Computed values

Crystal & Symmetry & Theory & Result \\
\hline
LaZn$_9$Ga$_3$ & No. 12 & r²SCAN & free-carrier plasma energy without interband screening 5.43 eV; smallest eigenvalue of the unscreened plasma frequency tensor 4.62 eV; lowest bulk plasmon energy 12.76 eV; localized surface plasmon resonance quality factor −ε$_1$/ε$_2$ at 633 nm 0.63; percentage of solar radiation absorbed by an opaque slab 25 %; visible light transmittance of a 10 nm film 11 % \\
ScPt$_2$Cu & No. 139 & r²SCAN & free-carrier plasma energy without interband screening 5.19 eV; smallest eigenvalue of the unscreened plasma frequency tensor 4.96 eV; lowest bulk plasmon energy 11.03 eV; percentage of solar radiation absorbed by an opaque slab 43 %; visible light transmittance of a 10 nm film 18 %; spectral width of the indefinite-permittivity range 0.00 eV \\